First-principles data

Calculations on Ag3 Ga1 La1 in I4mm, no. 107 with PBEsol yield an average volume per atom of 21 Å^3/atom.
With PBEsol, we obtain for Br3 Cl1 Hg1 Na2 in Amm2, no. 38 an average volume per atom of 28 Å^3/atom.
Calculations on ordered Rb0.5Na0.5Mg0.25Zn0.75As in Fmm2, no. 42 (P = 3 GPa) with r2SCAN yield an average volume per atom of 23 Å^3/atom.
Calculations on Mg2CdZn2O5 in R3m with PET-OMat-S (machine-learned potential) yield an average volume per atom of 13 Å^3/atom.